Task: estimate the HSE result for the (V_Ga–Ge_Ga) defect complex in hexagonal GaN (charge +1, spin 3/2, about C1 symmetry, nucleus: N with 3 Ga at 1.92 to 1.94 Å, 3.6 Å from the atom with the most spin, mean of 2 alike) (remark: the ground state is unsure).
Answer: isotropic ¹⁴N hyperfine coupling a 11.9 MHz, axial ¹⁴N hyperfine coupling b (A∥ = a + 2b) 12.9 MHz, quadrupole coupling eQVzz/h of ¹⁴N 4.30 MHz, field-gradient asymmetry η 0.01, net spin on the atom (in its Voronoi cell) 0.859 electrons and net s spin on the atom (in its PAW sphere) 0.023 electrons

Task: estimate the r2SCAN on HSE06 geometries result for the point defect Cr_Si in β-Si3N4 (charge -2, spin 2, about Cs symmetry, nucleus: N with 2 Si at 1.65 to 1.66 Å and 1 Cr at 1.94 Å, 1.94 Å from the atom with the most spin) (remark: in a test radical the isotropic part was over 25% off the all-electron value).
Answer: isotropic ¹⁴N hyperfine coupling a -2.85 MHz and axial ¹⁴N hyperfine coupling b (A∥ = a + 2b) 0.20 MHz

Task: estimate the DD-PBE0 on HSE06 geometries result for F on O's site next to a vacancy of Si in Si2N2O in Cmc21 (charge -2, spin 1/2, about C1 symmetry, nucleus: N with 2 Si at 1.62 Å, 3.11 Å from the atom with the most spin).
Answer: isotropic ¹⁴N hyperfine coupling a 7.72 MHz, axial ¹⁴N hyperfine coupling b (A∥ = a + 2b) 1.39 MHz and net spin on the atom (in its Voronoi cell) 0.026 electrons

Task: estimate the PBEsol on HSE06 geometries result for the (H_i–O_N) defect complex in wurtzite AlN in P63mc, #186 (charge +1, spin 1/2, about Cs symmetry, nucleus: N with 4 Al at 1.89 to 1.92 Å and 1 H at 2.14 Å, 2.14 Å from the atom with the most spin) (remark: this charge is never the stable one).
Answer: isotropic ¹⁴N hyperfine coupling a 7.26 MHz, axial ¹⁴N hyperfine coupling b (A∥ = a + 2b) 2.83 MHz, quadrupole coupling eQVzz/h of ¹⁴N 0.22 MHz and net spin on the atom (in its Voronoi cell) 0.052 electrons

Q: What does HSE give for the point defect V_B in cubic BN (charge -2, spin 1/2, about C3v symmetry, nucleus: N with 3 B at 1.52 Å, with the most spin)?
A: The isotropic ¹⁴N hyperfine coupling a is 58.4 MHz, the axial ¹⁴N hyperfine coupling b (A∥ = a + 2b) is 36.1 MHz, the quadrupole coupling eQVzz/h of ¹⁴N is 2.64 MHz, the field-gradient asymmetry η is 0.00, the net spin on the atom (in its Voronoi cell) is 0.676 electrons and the net s spin on the atom (in its PAW sphere) is 0.029 electrons.